Pb2SbTaO6 (Amm2) / PBE0@PBE / computed band gap E_g 1.80 eV
Fe₂Ni₅Rh (No. 47) / SevenNet-0 (machine-learned potential) / mean atomic volume 11.5 Å^3/atom
GeO₄Ti (No. 65), +1% biaxial strain in the (100) plane / DFT-PBE / longest center-to-vertex distance in the Ti coordination polyhedron 2.036 Å / (100) out-of-plane strain -0.396 %
SSeZr, freestanding sheet, +2% biaxial strain in its plane / DFT (LDA) / average electron effective mass 0.46 m0
Cl₆CsGeNa (No. 216) / DFT-PBEsol / average electron effective mass 0.46 m0
Al₇In₂Ni₆ (No. 146), +2.4% uniaxial strain along [1-100], other dimensions held / RPBE / DOS within ~0.4 eV of E_F 0.309 states/eV per atom
L12 FePd₃ / DFT-r2SCAN / computed band gap E_g 0.00 eV [lab value: band gap 0 eV (a metal, no gap)]
LiMg₇ (No. 187), +1% biaxial strain in the (0001) plane / MEAM (force field) / mean atomic volume 23.1 Å^3/atom